Calculated properties

r2SCAN predicts that Co1 Ir2 Rh1 in I4/mmm, no. 139 has an electric field gradient Vzz at Ir of 4.41 ×10²¹ V/m², an electric field gradient asymmetry η at the iridium nucleus of 0.00, a magnitude of CQ(Ir) of 87.0 MHz and a max. NQR freq. (Ir) of 43.5 MHz. r2SCAN predicts that Ge3 Ho3 Ir2 in Cmcm, no. 63 has an electric field gradient Vzz at Ir of 27.0 ×10²¹ V/m², an electric field gradient asymmetry η at the iridium nucleus of 0.06, a magnitude of CQ(Ir) of 533 MHz and a max. NQR freq. (Ir) of 267 MHz.